PtAl2 (Fm-3m), fluorite-type structure, in shear on (111) along [1-10], other stresses relaxed by DFT-r2SCAN (remark: past the first instability in r2SCAN) => separation of the neighboring aluminum atoms pulled apart most when sheared to 10.5% strain 3.249 Å, separation of the neighboring aluminum atoms pulled apart most when sheared to 11.4% strain 3.284 Å, separation of the neighboring aluminum atoms pulled apart most when sheared to 12.2% strain 3.322 Å, separation of the neighboring aluminum atoms pulled apart most when sheared to 14% strain 3.406 Å